formula & space group & case & functional & remark & result \\
\hline
Ta$_{3}$NbO$_{10}$ & Pm & - & vdW-DF-C09 & - & direction-averaged hole mass m$_{h}$ (harmonic mean) 1.919 m₀ \\
CaB$_{2}$I$_{8}$ & P$\bar{3}$m1 & - & PBE+D3(BJ) & - & direction-averaged hole mass m$_{h}$ (harmonic mean) 1.053 m₀ \\
Sn$_{3}$S$_{5}$Se & P3m1 & (0001) plane strained biaxially by -2.25%, remaining dimensions unchanged & r²SCAN+D3(BJ) & - & direction-averaged hole mass m$_{h}$ (harmonic mean) 0.518 m₀ \\
MgZnO2 & Pmn21 & -2% biaxial strain in the (001) plane & PBEsol & - & direction-averaged hole mass m$_{h}$ (harmonic mean) 0.845 m₀; strain energy E$_{s}$ 6.448 meV per atom; ⟨σ$_{∥}$⟩ (tension positive) -4.258 GPa \\
Sr$_{3}$GeSe$_{4}$ & Pm$\bar{3}$m & - & revPBE & - & direction-averaged hole mass m$_{h}$ (harmonic mean) 0.181 m₀; Hill shear modulus 24.95 GPa; Young's modulus (Voigt–Reuss–Hill average) 61.90 GPa; elastic stiffness coefficient c$_{11}$ 89.32 GPa; elastic stiffness coefficient c$_{12}$ 14.94 GPa \\
Li$_{2}$ThN$_{2}$ & P$\bar{3}$ & at a pressure of 6 GPa & mBJ & - & direction-averaged hole mass m$_{h}$ (harmonic mean) 0.999 m₀ \\
YLuSi$_{2}$O$_{7}$ & C2 & - & PBEsol & - & direction-averaged hole mass m$_{h}$ (harmonic mean) 2.574 m₀; Hill shear modulus 62.33 GPa; Young's modulus (Voigt–Reuss–Hill average) 164.0 GPa; Poisson's ratio from the Hill-averaged bulk and shear moduli 0.316; longitudinal wave speed c$_{L}$ in a polycrystal 6.730 km/s \\
WSSe & P-6m2 & +1% biaxial strain in the (0001) plane & PBE+D3(BJ) & - & direction-averaged hole mass m$_{h}$ (harmonic mean) 0.665 m₀; strain energy E$_{s}$ 2.851 meV per atom; ⟨σ$_{∥}$⟩ (tension positive) 2.594 GPa \\
PbSb$_{2}$Nb$_{2}$O$_{9}$ & I4/mmm & - & LDA & - & direction-averaged hole mass m$_{h}$ (harmonic mean) 0.776 m₀ \\
CdZn$_{3}$Te$_{4}$ & Cm & -0.75% biaxial strain parallel to (001) & PBEsol & - & direction-averaged hole mass m$_{h}$ (harmonic mean) 0.180 m₀; strain energy E$_{s}$ 0.855 meV per atom; ⟨σ$_{∥}$⟩ (tension positive) -0.547 GPa \\
SnWO$_{5}$ & Pm & -0.5% biaxial strain parallel to (001) & PBEsol & doubtful & direction-averaged hole mass m$_{h}$ (harmonic mean) 2.086 m₀ \\
lanthanum disilicate & P2$_{1}$/m & +0.5% biaxial strain parallel to (001) & r2SCAN & - & direction-averaged hole mass m$_{h}$ (harmonic mean) 1.914 m₀ \\
α-magnesium sulfate & - & - & PBEsol & doubtful & direction-averaged hole mass m$_{h}$ (harmonic mean) 2.109 m₀ \\
anatase-type tin dioxide & - & at a pressure of 9 GPa & PBE & doubtful & direction-averaged hole mass m$_{h}$ (harmonic mean) 2.881 m₀ \\
cubic perovskite cesium tin bromide & - & uniaxial strain ∥ [110]: -2% & WC & - & direction-averaged hole mass m$_{h}$ (harmonic mean) 0.057 m₀ \\
Sn$_{2}$PtS$_{5}$Se & P3m1 & uniaxial strain ∥ [0001]: -1% & PBE+D3(BJ) & doubtful & direction-averaged hole mass m$_{h}$ (harmonic mean) 1.012 m₀ \\